Computed values

When tetragonal NbFe<sub>3</sub>Ni<sub>12</sub> in #123 is calculated with r²SCAN, the modulus of rigidity is 104 GPa and the Young's modulus E is 269 GPa. When K2Fe4O7 in P-31m is calculated with r2SCAN+U, the modulus of rigidity is 59 GPa and the Young's modulus E is 153 GPa. When tetragonal Ta<sub>4</sub>N<sub>5</sub> in #87 is calculated with r²SCAN, the modulus of rigidity is 183 GPa and the Young's modulus E is 460 GPa. We ran r2SCAN+U on orthorhombic FeSbO<sub>3</sub> in #62 and found that its modulus of rigidity is 73 GPa and its Young's modulus E is 190 GPa. When monoclinic RbKSiO<sub>3</sub> in #12 is calculated with r²SCAN, the modulus of rigidity is 17 GPa and the Young's modulus E is 44 GPa. We ran r2SCAN+rVV10 on rhombohedral Ba<sub>3</sub>Y<sub>4</sub>O<sub>9</sub> in #155 and found that its modulus of rigidity is 51 GPa and its Young's modulus E is 133 GPa. When monoclinic Ba<sub>3</sub>Fe<sub>2</sub>O<sub>6</sub> in #14 is calculated with r2SCAN+U, the modulus of rigidity is 21 GPa and the Young's modulus E is 55 GPa. We ran r²SCAN on monoclinic La<sub>2</sub>Rh<sub>2</sub>Sn in #15 and found that its modulus of rigidity is 23 GPa and its Young's modulus E is 64 GPa.